Task: estimate the rev-vdW-DF2 result for niobium cluster (n = 6) on a bare GaN(10-10) substrate (lowest form found, unreacted with the surface) (remark: the same calculation in r2SCAN+rVV10 missed its lab check; the intact adatom is only metastable; a larger cell may hold a lower, longer shape; rests on an intact structure that is metastable against reacting with the surface; the flat form isn't level).
Answer: energy gain per atom on clustering of isolated adatoms (positive if clustering is favorable) 0.49 eV and energy to remove one atom from the cluster as an isolated adatom 0.73 eV

Task: estimate the r2SCAN+rVV10 result for a 6-atom tantalum cluster supported on β-Si3N4(10-10) bearing 4.5 NH2 and 4.5 NH per square nanometre (lowest form found, unreacted with the surface) (remark: this method missed its lab check; rests on an intact structure that is metastable against reacting with the surface).
Answer: energy gain per atom on clustering of isolated adatoms (positive if clustering is favorable) 3.52 eV, energy per atom relative to the bulk metal 2.87 eV, average binding energy per atom of the supported cluster, free-atom reference (positive = bound) 5.43 eV, energy required to break up into separate 4- and 2-atom clusters on the surface 6.10 eV and energy required to break up into separate 3- and 3-atom clusters on the surface 5.77 eV

Q: What does RPBE give for a 2-atom aluminum cluster supported on clean CoSi2(111) with Si-Co-Si trilayer termination (lowest form found, unreacted with the surface) (remark: the same calculation in r2SCAN+rVV10 missed its lab check)?
A: The energy gain per atom on clustering of isolated adatoms (positive if clustering is favorable) is -0.58 eV, the energy to remove one atom from the cluster as an isolated adatom is -1.16 eV, the energy per atom relative to the bulk metal is -0.07 eV and the average binding energy per atom of the supported cluster, free-atom reference (positive = bound) is 3.23 eV.

Task: estimate the r2SCAN+rVV10 result for a 5-atom Mo cluster on bare monoclinic WO3(001) (lowest form found, unreacted with the surface) (remark: this method missed its lab check; an atom lies within the surface; includes the cost of raising sunken adatoms to the surface; rests on an intact structure that is metastable against reacting with the surface).
Answer: energy gain per atom on clustering of isolated adatoms (positive if clustering is favorable) -0.32 eV

Q: What does GGA-PBEsol give for a cluster of 6 Sn atoms on Si(111) with each top Si atom bonded to one CH3 (lowest form found, unreacted with the surface) (remark: the same calculation in r2SCAN+rVV10 missed its lab check)?
A: The energy gain per atom on clustering of isolated adatoms (positive if clustering is favorable) is 2.57 eV, the energy required to break up into separate 4- and 2-atom clusters on the surface is 4.40 eV and the energy required to break up into separate 3- and 3-atom clusters on the surface is 5.02 eV.